Computed values

Within DFT-PBEsol, Si solute at the Σ13 (431)/[-111] symmetrical tilt grain boundary of bcc W (one solute atom per 1.02 nm²) (remark: only its sign in r2SCAN was checked against measurements) is found to have a free-surface minus interface segregation energy per solute atom (Rice-Wang, negative = embrittling), with the most stable site on either fracture surface of -0.96 eV.